First-principles data

V2CuS4 in Imm2 by PBEsol+DMFT → largest lasting moment of a d shell in the paramagnet 0.485 μB, largest instantaneous moment of a d shell 1.851 μB, mass enhancement of the quasiparticles 1.558
AgIn₂ in P4/nmm by r2SCAN+SOC (remark: doubtful: it includes the strain energy of another functional's geometry) → formation energy 0.00 eV per atom
Ca3SiO5 in P-43m by AM05 → electron effective mass 0.46 electron masses
NbW₂S₄ in C2/m by WC (remark: doubtful: it includes the strain energy of another functional's geometry) → formation energy -0.82 eV per atom
K₄GaI₅ in I4 by HSE06 → electron effective mass 0.53 electron masses
MgSnO₃ (magnesium metastannate) in R32 by r2SCAN → volume 11.2 Å³ per atom
SiO₂ (silicon(IV) oxide) in I4̄ by HSE06 → computed band gap 7.48 eV; vs experiment: SiO2 (quartz, P3121): band gap = 9.0 eV (approximate)
SrTl₂P₂ in P6₃/mmc by MS2 → computed band gap 0.00 eV
V₂S in P4/nmm by r2SCAN → density of states within about 0.4 eV of the Fermi level 0.663 states/eV per atom
Zr2InAl in P4/mmm, +0.5% biaxial strain in the (100) plane by PBEsol → density of states within about 0.2 eV of the Fermi level 0.690 states/eV per atom, mean Fermi velocity 4.024 10⁵ m/s, energy relative to the unstrained cell 0.588 meV/atom, mean in-plane stress, positive in tension 0.961 GPa
Y4AgIn in P4/mmm by PBEsol → bulk modulus 56 GPa
H₃SI in R3m by HSE06+D3 → lattice constant a 5.813 Å, lattice constant c 9.579 Å, density 2.879 g/cm³, mean distance to the nearest neighbour 1.600 Å, mean distance from I to its 3 nearest neighbours 2.467 Å